| crystal | symmetry | theory | result |
|---|---|---|---|
| Zn₃Cu₂Ce | P6/mmm | DFT-r2SCAN | maximum spin moment within an atomic sphere 0.90 Bohr magnetons |
| HfMgBi₂O₆ | P2₁/c | DFT-r2SCAN | energy above the hull (EAH) 48 meV atom⁻¹; cohesive energy per atom 5.30 eV per atom; density 9.21 g/cm³; ΔH_f (incl. SOC) -2.231 eV per atom |
| Mn₆BaO₁₂ | C2/m | r2SCAN+U | average volume per atom 11.1 Å³ per atom |
| C₂₄H₂₈O₁₁S₂ | C2 | r2SCAN+rVV10 | shear modulus 4.2 GPa; tensile modulus 11.2 GPa; Poisson's coefficient ν 0.35; density 1.48 g/cm³; bulk modulus 12.3 GPa; A^U 1.1 |
| PdCo₃Sb₈ | P2/m | DFT-r2SCAN | free-carrier plasma energy without interband screening 3.46 eV; smallest principal Drude plasma energy ħω_p 2.44 eV; lowest plasmon energy ħω_pl 17.32 eV; opaque-surface solar absorptance α_sol 46 %; T_lum (film thickness 10 nm) 16 %; width of the hyperbolic region 0.15 eV |
| MnGdRbTe₃ | Cmcm | r2SCAN+rVV10 | centroid of the occupied Mn 3d PDOS (E_VBM = 0) -2.85 eV; Te 5s PDOS per atom integrated over occupied states 1.8; centroid of the occupied Te 5s PDOS (E_VBM = 0) -10.20 eV; Te 5p PDOS per atom integrated over occupied states 4.8; centroid of the occupied Te 5p PDOS (E_VBM = 0) -1.72 eV |
| Rh₄LaSr | F4̄3m | DFT-r2SCAN | strontium electric field gradient (V_zz) 0.00 ×10²¹ V/m²; lanthanum electric field gradient (V_zz) 0.00 ×10²¹ V/m²; rhodium electric field gradient (V_zz) -5.46 ×10²¹ V/m²; electric field gradient asymmetry η at the rhodium nucleus 0.00 |
| Hf5Ga | Cmmm | DFT-r2SCAN | Hf 5d PDOS per atom integrated over occupied states 3.0; normalized first moment of the occupied Hf 5d projected density of states about E_F -1.68 eV; Ga 4s PDOS per atom integrated over occupied states 1.1; normalized first moment of the occupied Ga 4s projected density of states about E_F -6.96 eV; Ga 4p PDOS per atom integrated over occupied states 2.5; normalized first moment of the occupied Ga 4p projected density of states about E_F -2.64 eV |
| CrS₂O₈ | C2/m | r2SCAN+U+rVV10 | ΔH_f -1.47 eV per atom |
| YInSi | Cmcm | DFT-r2SCAN | silicon electric field gradient (V_zz) -3.60 ×10²¹ V/m²; electric field gradient asymmetry η at the silicon nucleus 0.98 |
| Rh5Pt6In | Cmmm | DFT-r2SCAN | indium electric field gradient (V_zz) 1.69 ×10²¹ V/m²; electric field gradient asymmetry η at the indium nucleus 0.96; In quadrupolar coupling constant C_Q (absolute value) 31.6 MHz; highest-frequency In NQR line 4.86 MHz |
| Ga₃NiCa₄ | Pmm2 | DFT-r2SCAN | ΔH_f -0.42 eV per atom |